With r2SCAN, we obtain for ZnReF6 (R-3) a largest on-site spin moment of 1.787 μB.

With HISS, we obtain for a (001)-oriented slab of Y5AuTe4 (about 9 Å thick, orientation given in the ordered crystal's axes, with gadolinium in place of the outermost yttrium) a largest on-site spin moment of 7.217 μB.